Calculated properties

When cubic Ba₂ZnWO₆ (space group Fm-3m) is calculated with DFT-HSE06 (remark: with a line 83% as strong at 576 cm⁻¹), the HSE06 frequency of the strongest IR mode is 303 cm⁻¹. When triclinic Bi₄Ge₅BO₁₇F (space group P1) is calculated with DFT-HSE06 (remark: with a line 94% as strong at 773 cm⁻¹), the HSE06 frequency of the strongest IR mode is 1068 cm⁻¹.